ordered AlP$_{0.5}$As$_{0.5}$, (110) slab, ca. 8 Å thick, outermost arsenic exchanged for nitrogen / DFT-PBEsol / E$_{vac}$ − E$_{CBM}$ 4.1 eV